Computed values

Task: estimate the r²SCAN+rVV10 result for C16H14ClNO4 (space group P-1, triclinic).
Answer: theoretical band-gap energy 1.8 eV